{"formula": "missing In atom with H added, near the boundary of amorphous HfO₂ on amorphous In₃GaZn₂O₈", "case": "3.2 Å into the a-In₃GaZn₂O₈ from interface 1", "xc": "TASK", "remark": "one site in one model; shallow levels aren't counted", "lowest-formation-energy charge state with the Fermi level at the valence band edge of amorphous In₃GaZn₂O₈ [e]": 0.00, "defect charge state with the Fermi level at the conduction band edge of amorphous In₃GaZn₂O₈ [e]": -2}